r2SCAN meta-GGA run on InGaZnO4:V (R3m, 11.1% substitution on the Ga site, [V] = 1.4×10²¹ cm⁻³), crystal with separate Ga and Zn layers, neutral dopants in a periodic supercell, undoped r2SCAN lattice parameters, Cs site symmetry, without SOC (remark: not checked against measurements; another form is close in energy, and other methods may prefer it) finished: mean energy of the second-lowest minority-spin V d level in the conduction band above the valence band edge = 5.07 eV, energy of the bottom of the second-lowest minority-spin vanadium d level in the conduction band above the valence-band maximum = 4.97 eV, top of the second-lowest minority-spin V d level in the conduction band above the valence band edge = 5.25 eV, vanadium (V) d level filling, second-lowest minority-spin level in the conduction band = 0.0 %, fraction on V of the second-lowest minority-spin V d level in the conduction band = 59 %